First-principles data

ZrNb3 (Cmmm), -2.4% biaxial strain in the (001) plane; ADP (force field) (remark: doubtful: it relaxed to a cell whose proportions differ from the given one's by over 8%); energy relative to the unstrained cell 14.11 meV/atom; mean in-plane stress, positive in tension -4.849 GPa
cubic barium metastannate (Pm-3m), +1% uniaxial strain along [001], other dimensions held; rigid-ion Morse (force field); energy relative to the unstrained cell 1.129 meV/atom; uniaxial stress, positive in tension 2.533 GPa
antimony(III) sulfide, 2D sheet, +0.8% uniaxial strain along a shortest lattice vector; PET-OMAD-S (machine-learned potential); energy relative to the unstrained cell 0.291 meV/atom; uniaxial stress, positive in tension 0.423 N/m
hexagonal MoPb2 (P6_422), -0.75% uniaxial strain along [1-100]; GGA-PBE; energy relative to the unstrained cell 0.347 meV/atom; uniaxial stress, positive in tension -0.669 GPa
orthorhombic ordered Sn0.125Si0.375Ge0.5 (Amm2), +2.4% biaxial strain in the (001) plane, other dimensions held; GGA-PBEsol; energy relative to the unstrained cell 12.35 meV/atom; mean in-plane stress, positive in tension 3.514 GPa
orthorhombic Ca3MgF8 (Cmmm), -2% biaxial strain in the (010) plane; GGA-PBE; energy relative to the unstrained cell 7.219 meV/atom; mean in-plane stress, positive in tension -4.052 GPa
monoclinic YSc2N3 (C2/m), +1.5% uniaxial strain along [010], other dimensions held; PET-OMat-S (machine-learned potential); energy relative to the unstrained cell 3.016 meV/atom; uniaxial stress, positive in tension 5.075 GPa
monoclinic ordered In0.5Ga0.25Al0.25N (Pm), +2% uniaxial strain along [010], other dimensions held; PET-OMat-S (machine-learned potential); energy relative to the unstrained cell 4.108 meV/atom; uniaxial stress, positive in tension 4.725 GPa
orthorhombic ordered Si1.5Ge0.5C (Imm2), -2% biaxial strain in the (001) plane; PET-OMat-S (machine-learned potential); energy relative to the unstrained cell 8.860 meV/atom; mean in-plane stress, positive in tension -5.361 GPa
monoclinic Y3Sc2AlN6 (Cm), +1.6% biaxial strain in the (100) plane; r²SCAN; energy relative to the unstrained cell 7.040 meV/atom; mean in-plane stress, positive in tension 5.520 GPa
Mg2ZnO3 (C2/m), -3% biaxial strain in the (001) plane; GGA-PBEsol; energy relative to the unstrained cell 19.66 meV/atom; mean in-plane stress, positive in tension -11.38 GPa
rhombohedral lanthanum aluminum oxide (R-3c), +2% biaxial strain in the (0001) plane; PET-MAD-S 1.6 (machine-learned potential); energy relative to the unstrained cell 10.92 meV/atom; mean in-plane stress, positive in tension 7.822 GPa